Calculated properties

Calculations on C3Hf2Mo in P-3m1, #164 with RPA@r2SCAN yield a formation energy from the elements of -0.7 eV per atom.
With r2SCAN+D3(BJ), we obtain for Sb4S5 in P21 a formation energy from the elements of -0.3 eV per atom.
Calculations on GaGeSr2 in Amm2, #38 with PBEsol yield a formation energy from the elements of -0.6 eV per atom.
Calculations on KNa4Cl5 in R-3m with AM05 yield a formation energy from the elements of -1.8 eV per atom.
With LDA, we obtain for ordered Si0.75Ge0.25Cl2 in Pm, #6 a formation energy from the elements of -1.1 eV per atom.
Calculations on CGe8Si3 in P3m1 with r²SCAN yield a formation energy from the elements of 0.3 eV per atom.
With HSE06, we obtain for Na2O4SbY in P2/m, #10 a formation energy from the elements of -2.0 eV per atom.
Calculations on AlNaS2 in I-42d, #122 with LDA yield a formation energy from the elements of -1.4 eV per atom.
Calculations on ordered HgS0.8Se0.2 in I-4, #82 with PET-OMAD-S (machine-learned potential) yield a formation energy from the elements of -0.2 eV per atom.
Calculations on ordered PbSi0.5Ge2.5 in Cm, #8 with PBEsol yield a formation energy from the elements of 0.2 eV per atom.
Calculations on Al3Ca3O14Si2Ta in P321, #150 with LDA (remark: doubtful: it includes the strain energy of another functional's geometry) yield a formation energy from the elements of -3.4 eV per atom.
With SOGGA, we obtain for Al5P2As2Sb in I-4m2 a formation energy from the elements of -0.3 eV per atom.
Calculations on NbMoVCrC2 in P4mm with MACE-MPA-0 (machine-learned potential) yield a formation energy from the elements of -0.3 eV per atom.
With r2SCAN+SOC, we obtain for AgAl3As2Se2 in P-4m2, #115 a formation energy from the elements of -0.7 eV per atom.
With PET-OMat-S (machine-learned potential), we obtain for ordered AgAl0.5Ga0.5S2 in I-4, #82 a formation energy from the elements of -0.6 eV per atom.
With LDA, we obtain for Ba3GeSe5 in I4/mcm, #140 (remark: doubtful: it includes the strain energy of another functional's geometry) a formation energy from the elements of -1.5 eV per atom.